{"compound": "unsupported (100) nanosheet comprising 2 cationic layers of orthorhombic Pca21-ZrO₂", "system": "polar axis c, with 2 × (O replaced by 2 F) on each face per 26 Å² cell", "method": "HSE06 on r2SCAN+rVV10 geometries", "remark": "not checked against measurements; the k-mesh can miss a band edge", "mean ionization potential (IP) of the top and bottom surfaces [eV]": 10.60, "mean of the top- and bottom-surface EAs [eV]": 4.46, "calculated bandgap (counting any surface states) [eV]": 6.14}
{"compound": "unsupported (010) nanosheet comprising 8 cationic layers of orthorhombic Pca21-HfO₂", "system": "polar axis c, with 2 H2O taken up on each face per 26 Å² cell", "method": "HSE06 on r2SCAN+rVV10 geometries", "remark": "not checked against measurements; sensitive to the arrangement of H; the k-mesh can miss a band edge", "mean ionization potential (IP) of the top and bottom surfaces [eV]": 8.08, "mean of the top- and bottom-surface EAs [eV]": 1.87, "calculated bandgap (counting any surface states) [eV]": 6.21}